Computed values

According to DFT-PBEsol, ordered Cd0.5Hg0.5Se (P3m1) has a formation energy of -0.37 eV per atom.
At the DFT-r2SCAN level, HfZrNbN3 (P3m1) shows a formation energy of -1.66 eV per atom.
According to HSE06@PBE, LaKO2 (P63/mmc) (at 1.5 gigapascals) has a theoretical band gap of 2.60 eV.
At the DFT-PBE level, Sm3FeAlS7 (P63) shows a volume of 21.3 Å³ per atom.